antipolar orthorhombic (Pbca) ZrO2 with Si on 12.5% of the cation sites, with the dopants filling adjacent cation planes in turn, normal to the polar phase's a axis, stress-free, Zr28Si4O64 cell by r2SCAN+rVV10 (remark: not checked against measurements) → smallest pseudocubic lattice constant 5.017 Å, intermediate pseudocubic lattice constant 5.087 Å, maximum pseudocubic lattice parameter 5.153 Å
aqueous cleavage of the Ge-N bond of Ge(OH)3-NHGeH3 (a cluster model of germanium oxynitride) by OH⁻, 3 additional explicit water molecules, 1 M etchant, associative mechanism by ωB97M-V/SMD//B3LYP-D4 (remark: this method missed its lab check) → relative Gibbs energy of intermediate 3 (adduct, 25 °C, separated reactants = 0) 6.0 kJ mol⁻¹, ΔG(TS4) vs. separated reactants (Ge–N cleavage, 25 °C) 11.2 kJ mol⁻¹, ΔG_PC relative to isolated reactants (T = 25 °C) -14.5 kJ mol⁻¹
amorphous indium gallium zinc oxide with an atomic ratio of In:Ga:Zn = 10:1:1, O atom (bonded to 2 Ga and 1 Zn at 1.85 to 2.01 Å), pristine structure from quench run 2 by LAK on r2SCAN geometries (remark: such values missed their lab check; a learned potential made the glass) → nuclear quadrupole coupling constant C_Q of ¹⁷O 3.95 MHz
surface-bound C2H4 on silicon-terminated NbSi2(10-12) by RPBE//rev-vdW-DF2 (remark: the same calculation in rev-vdW-DF2 missed its lab check) → E_ad (negative = bound) -0.48 eV, formation energy w.r.t. CH4(g) + H2(g) 1.95 eV